According to HSE06, PbTaNbV2O11 (No. 160) (-2% isotropic strain within the (0001) plane) has a theoretical minimum direct band gap of 3.837 eV. At the revTPSS level, InB6Sb7 (No. 146) shows a theoretical minimum direct band gap of 1.521 eV. At the HISS+SOC level, La4IrRh3Au2 (No. 8) (uniaxial strain ε = +1.5% along [100]) shows a theoretical E_gap of 0.00 eV. According to rVV10, CH4N2Se (No. 26) (strained +5.4% in shear between [100] and [001]) has a conduction-band effective mass of 2.24 mₑ. According to r2SCAN, MgCo2O4 (Fd-3m) has a compression modulus of 218 GPa. At the r2SCAN level, Mg2HgZnS4 (No. 160) shows a theoretical minimum direct band gap of 1.526 eV. According to LAK, K2TiBr6 (No. 87) (remark: doubtful) has a conduction-band effective mass of 2.42 mₑ. At the vdW-DF2 level, ZrRu2N (No. 129) shows a DOS within ~0.2 eV of EF of 0.958 states/eV per atom, a DOS spin polarization near EF of 22.21 % and a maximum site-projected spin moment of 0.582 μ_B. According to LDA, Sc6C (No. 162) has a theoretical E_gap of 0.00 eV. According to rVV10, Sr2SeI2 (No. 166) (lattice fixed to that of Sr2TeI2) has a G_VRH of 7.37 GPa, a Hill-averaged Young's modulus of 17.86 GPa, a C11 of 31.24 GPa, a C12 of 5.97 GPa and a C13 of 4.18 GPa. According to TM, Ag2HgSnS2Se2 (No. 8) has a heat of formation of -0.17 eV atom⁻¹. According to HSE06+D3(BJ), GeP2O6F2 (No. 147) has a theoretical minimum direct band gap of 7.481 eV.